Compound & Space group & Case & Functional & Remark & Ballistic conductance per width [G₀/nm] & Ballistic conductance per cross-sectional area [×10¹⁵ S/m²] & Ratio to the bulk's ballistic conductance per area & Ratio to the bulk's conductivity (at the same constant relaxation time) \\
\hline
platinum & Fm-3m & free-standing (110) slab, 1.11 nm thick,, number of atomic layers: 8, T: 300 K, transport axis: [001] & PBEsol + non-self-consistent spin-orbit coupling & not checked against measurements & 12.9 & 0.901 & 0.512 & 0.263 \\